HSE06+SOC gives the Si1−xGex (x = 0.84375)/Si1−xGex (x = 0.5625) heterojunction, (001) orientation, at the in-plane lattice constant of Ge an electron barrier from the first layer into the second of -0.303 eV, a hole barrier from the first layer into the second of 0.159 eV, a theoretical first layer's gap of 0.844 eV and a theoretical second layer's gap of 0.699 eV.